Calculated properties

The reaction SiH4 → SiH3* + H* (opening one of the surface's Si-O bonds) on dried amorphous SiO2, with strained, exposed Si and 1.4 free OH per nm² (1.45 nm² cell) was studied in optB88-vdW//r2SCAN+rVV10 (remark: not checked against measurements; one patch of a glass that a learned potential made; the slab has a lower form), where its reaction energy (from the separated reactants to the adsorbed products) equals -1.54 eV.

Within RPBE//rev-vdW-DF2, the reaction Ti(N(CH3)2)2(NH2)* + H* → Ti(N(CH3)2)(NH2)* + HN(CH3)2* on N/Ti-terminated TiN(100) (remark: this method puts whole depositions too far uphill) is found to have a reaction energy (each species adsorbed separately) of 0.03 eV.